According to LDA, MgPt5 (Cmmm) (+1.5% uniaxial strain along [100]) has an average DOS within approximately ±0.2 eV of the Fermi level of 0.806 states/eV per atom. At the LDA level, LiYAuIn (F-43m, cubic) (remark: doubtful: the gap is so narrow that the bands may be inverted) shows a CBM effective mass of 0.52 m₀. According to PBEsol+DMFT, L12 CrPd3 (Pm-3m) (remark: not the ground state) has a largest screened d-shell local moment in the paramagnetic phase of 4.288 μ_B and a largest unscreened (instantaneous) d-shell local moment of 4.383 μ_B. According to r²SCAN+SOC, Ti2ZnSn (P4/mmm, tetragonal) has an average DOS within approximately ±0.2 eV of the Fermi level of 0.905 states/eV per atom and a ⟨vF⟩ of 2.848 10⁵ m/s. At the DSH level, KAuO2 (Cmcm, orthorhombic) (biaxially strained by +0.75% in the (001) plane) shows a calculated minimum direct energy gap of 5.805 eV. According to r2SCAN, InAsO4 (I41/amd, tetragonal) has a mh* (harmonic average over directions) of 3.145 m₀, a G_VRH of 61.94 GPa, a VRH Young's modulus of 163.7 GPa, a single-crystal elastic constant C11 of 236.1 GPa and a single-crystal elastic constant C12 of 58.93 GPa. At the MACE-MPA-0 (machine-learned potential) level, In3GaP3As (Cm, monoclinic) shows a lowest optical phonon frequency at Γ (imaginary shown as negative) of 55.20 1/cm. At the HSE06 level, GaAlN2 (P-4m2, tetragonal) (biaxially strained by -0.8% in the (001) plane) shows a calculated energy gap of 4.14 eV. At the GFN1-xTB (tight binding) level, Sn3Ge8Pb (P3m1, trigonal) (biaxially strained by -2.25% in the (11-20) plane) (remark: without LO-TO splitting) shows a highest phonon wavenumber at q = 0 (without LO–TO splitting) of 251 1/cm. According to PBEsol, Ta3Nb2W (Cmmm) has a lowest optical phonon frequency at Γ (imaginary shown as negative) of 106.1 1/cm. At the HSE06+BSE level, scheelite-type CaSeO4 shows a binding energy of the first direct exciton of 1.477 eV, a photon energy of the first optically allowed exciton resonance of 4.372 eV and an index of refraction n at a wavelength of 589 nm accounting for electron-hole attraction of 1.883. According to mBEEF, HfZrO4 (I-4m2, tetragonal) has a V/N of 14.0 Å³/atom.